First-principles data

- reaction cyclo[C(CHC)CHCHCHCH]* → cyclo[C(CHC)CCHCHCH]* + H* on Al-terminated Ni₂Al₃(10-11): optB88-vdW//rev-vdW-DF2 (remark: not checked against measurements) reaction energy with each species adsorbed separately 0.18 eV
- a-Ta₃N₅, reaction Ta-N + CH3OH → Ta-OCH3 + H-N of one molecule with one Ta-N bond, lowest found in a search over such bonds: r²SCAN+rVV10 (remark: this method missed its lab check on reaction energies; a learned potential made the glass; the search is unsure in glasses with a metal; the attacked bond doesn't fully break) Δ_rE relative to the infinitely separated molecule and glass, negative if exoergic -0.11 eV
- a-In₂O₃, reaction In-O + HCl → In-Cl + H-O of one molecule with one In-O bond, at one 2.02 Å bond picked for a low product, with the attacked In bonded to 5 O, and the leaving O to 3 In at angles of 91° and 119° to the bond: r²SCAN on r²SCAN+rVV10 geometries (remark: the same calculation in r2SCAN+rVV10 missed its lab check on reaction energies; a learned potential made the glass; other bonds change too; the search is unsure in glasses with a metal; the molecule falls apart with no barrier; the attacked bond doesn't fully break) Δ_rE relative to the infinitely separated molecule and glass, negative if exoergic -0.26 eV
- *SiHF → *SiF + *H over Pt(111): rev-vdW-DF2 (remark: not checked against measurements) reaction energy with each species adsorbed separately -0.89 eV
- Si(110) with one H bonded to every outermost Si atom, etch step (*Si)(*SiH)2Si(OH) + OH(g) → (*SiH)2Si(OH)2 + *Si• (OH• breaking the Si-Si back bond), 1.25 nm² cell: RPBE//r²SCAN+rVV10 (remark: not checked against measurements) reaction energy relative to the separated reactants -2.18 eV
- decomposition of adsorbed CHCHCH to adsorbed C₂H₂ and adsorbed CH on the Rh(100) surface: r²SCAN+rVV10//rev-vdW-DF2 (remark: not checked against measurements) reaction energy with each species adsorbed separately -0.81 eV
- amorphous Y2O3, reaction Y-O + H2 → Y-H + H-O of one molecule with one Y-O bond, at one 2.28 Å bond picked for a low product, with the attacked Y bonded to 6 O, and the leaving O to 4 Y at angles of 89°, 100° and 134° to the bond: r²SCAN+rVV10 (remark: this method missed its lab check on reaction energies; a learned potential made the glass; other bonds change too; the search is unsure in glasses with a metal; the attacked bond doesn't fully break) Δ_rE relative to the infinitely separated molecule and glass, negative if exoergic -0.11 eV
- fluorinated β-Ga₂O₃(010) with 11.6 F/nm², ligand transfer F* + BCl3 → Cl* + BFCl2, which hands Cl to a top Ga atom (originally bonded to 3 F and 2 O), 1.37 nm² cell: rev-vdW-DF2//r²SCAN+rVV10 (remark: not checked against measurements; the ligand ends on another atom; the surface is metastable, as it has a lower form) reaction energy from the deepest bound state found to the separated products 0.60 eV
- AlH₃Br* → AlH₃* + Br* over the clean Al-terminated D023-ZrAl₃(110) surface: optB88-vdW//rev-vdW-DF2 (remark: this method puts whole depositions too far uphill) reaction energy with each species adsorbed separately -0.37 eV
- organosilicate glass (SiCOH) with CH3/Si = 1/3 (Si₃₀C₁₀O₅₅H₃₀ model), reaction Si-O + CH3OH → Si-OCH3 + H-O of one molecule with one Si-O bond, mean over 3 typical bonds: PBE0-D3(BJ) on r²SCAN+rVV10 geometries (remark: the same calculation in r2SCAN+rVV10 missed its lab check on reaction energies; the glass is a bond-switching model) Δ_rE relative to the infinitely separated molecule and glass, negative if exoergic 0.45 eV
- bare β-Si3N4(0001), etch step *Si + *NH2 + HBr(g) → *Si-Br + NH3(g) (HBr turning NH2 into NH3; once the site has reacted with 2 HBr), 1.50 nm² cell: r²SCAN+rVV10 (remark: not checked against measurements; a ligand bridges two atoms, which the equation doesn't show; the surface is metastable, as it has a lower form) reaction energy ΔE_r (free reactants → free products) -0.08 eV
- SiF₂N(CH₃)₂* → SiFN(CH₃)₂* + F* on the Si/Ti-terminated C54-TiSi₂(131) surface (lattice parameters a < b < c): rev-vdW-DF2 (remark: not checked against measurements) reaction energy with each species adsorbed separately -0.44 eV
- single CH₃CH(CH₃)O elimination, TiO(CH₃CH(CH₃)O)2* → TiO(CH₃CH(CH₃)O)* + CH₃CH(CH₃)O*, on N/Ti-terminated TiN(100): optB88-vdW//rev-vdW-DF2 (remark: this method puts whole depositions too far uphill) reaction energy with each species adsorbed separately 1.21 eV
- otherwise clean GaP(110) surface, reaction SiH3* → SiH2* + H* (decomposition of an adsorbed fragment; the group's H moves to a surface Ga atom that is two bonds from its site, and its Si atom bonds to a surface P atom that is three or more bonds from its site) at two bonded surface atoms (Ga-SiH3 and P-H), 1.25 nm² cell: r²SCAN+rVV10 (remark: not checked against measurements) reaction energy -0.04 eV, reaction energy (to the product, at the best site found) -0.20 eV
- otherwise clean Ge(001)-(2×1) surface, reaction SiHCl2* → SiHCl* + Cl* (decomposition of an adsorbed fragment; the group's Cl moves to a surface Ge atom that is three or more bonds from its site, and its Si atom bonds to a surface Ge atom that is two bonds from its site) at the two atoms of one dimer (Ge-SiHCl2 and Ge-H), 2.56 nm² cell: RPBE//r²SCAN+rVV10 (remark: not checked against measurements; a state with two lone dangling bonds may have a lower, spin-polarized form; the reference surface relaxed to a lower form) reaction energy 0.72 eV
- the reaction Al(C2H5)Cl2* → Al(C2H5)Cl* + Cl* on Al/Cu-terminated η2-CuAl(001) (axes b < c < a): RPBE//rev-vdW-DF2 (remark: this method puts whole depositions too far uphill) reaction energy with each species adsorbed separately 0.18 eV